InGaSe3 (Cmc21) by rVV10 -> cell volume per atom 26.8 Å³ per atom
ScTe8Y3 (C2) by PET-MAD-S 1.6 (machine-learned potential) -> cell volume per atom 30.2 Å³ per atom